Formula, System, Method, Remark, Quadrupole coupling C_Q of ⁷¹Ga [MHz]
amorphous InGaZnO4, "Ga atom (bonded to 4 O; 3.94 Å from the defect) at an O vacancy holding one H (charge +1; as H on metal; the missing O was bonded to 2 In and 1 Zn; nearest metals In at 2.1 Å, In at 2.1 Å, Zn at 2.3 Å, Ga at 2.9 Å and Zn at 3.1 Å)", LAK on r²SCAN geometries, such values missed their lab check; a learned potential made the glass; the structure isn't a minimum in HSE06, 13.0